Formula  Space group  Case  Functional  Cell volume per atom [Å³ per atom]
Fr2KBiH2F4  No. 139  -  DFT (PBEsol)  22.1
Li2Hg2PSb  R3m  -1% uniaxial strain along [1-100]  hybrid DFT (HSE06)  21.7
SrMg2As2  P-3m1  +4.5% uniaxial strain along [0001]  DFT (PBEsol)  25.3
In3Ga5P2As6  R3m  at 2 GPa  hybrid DFT (HSE06)  23.6